The nitrogen recoil atom in gallium nitride GaN in P63mc (wurtzite structure, bonded to 4 Ga, 192-atom cell at 0 K, kicked about 3° off [000-1], 3° from pointing at a bonded neighbour, on a line that passes 0.1 Å from the Ga atom 1.9 Å ahead, one trajectory after a recoil of 74 eV) was studied in r2SCAN molecular dynamics (remark: the pseudopotentials are a few % off in the closest collision), where its primary knock-on atom (PKA) kinetic energy Ek at a simulation time of 2.47 fs equals 55.94 eV, its primary knock-on atom (PKA) kinetic energy Ek at a simulation time of 3.59 fs equals 20.01 eV, its primary knock-on atom (PKA) kinetic energy Ek at a simulation time of 5.45 fs equals 13.80 eV, its primary knock-on atom (PKA) kinetic energy Ek at a simulation time of 8.07 fs equals 35.54 eV, its primary knock-on atom (PKA) kinetic energy Ek at a simulation time of 11.61 fs equals 32.50 eV and its primary knock-on atom (PKA) kinetic energy Ek at a simulation time of 17.51 fs equals 29.56 eV.

The oxygen recoil atom in indium gallium zinc oxide InGaZnO4 (layered, Ga/Zn-ordered structure, axes b < a < c, bonded to 3 In and 1 Zn, 182-atom cell at 0 K, kicked along [0.04 1 0.49], 31° from pointing at a bonded neighbour, on a line that passes 1.1 Å from the O atom 2.6 Å ahead, one trajectory after a recoil of 20.6 eV) was studied in r2SCAN molecular dynamics (remark: may be off, as a trajectory didn't conserve energy well), where its primary knock-on atom (PKA) kinetic energy Ek at a simulation time of 2.85 fs equals 18.90 eV, its primary knock-on atom (PKA) kinetic energy Ek at a simulation time of 4.29 fs equals 16.31 eV, its primary knock-on atom (PKA) kinetic energy Ek at a simulation time of 5.77 fs equals 12.51 eV, its primary knock-on atom (PKA) kinetic energy Ek at a simulation time of 8.19 fs equals 8.06 eV, its primary knock-on atom (PKA) kinetic energy Ek at a simulation time of 12.29 fs equals 8.35 eV and its primary knock-on atom (PKA) kinetic energy Ek at a simulation time of 19.16 fs equals 5.12 eV.

The aluminum recoil atom in aluminum nitride AlN in P63mc (wurtzite structure, bonded to 4 N, 192-atom cell at 0 K, kicked about 3° off [0001], 3° from pointing at a bonded neighbour, on a line that passes 0.1 Å from the N atom 1.9 Å ahead, one trajectory after a recoil of 106 eV) was studied in r2SCAN molecular dynamics, where its primary knock-on atom (PKA) kinetic energy Ek at a simulation time of 405.05 fs equals 0.05 eV and its primary knock-on atom (PKA) kinetic energy Ek at a simulation time of 608.88 fs equals 0.12 eV.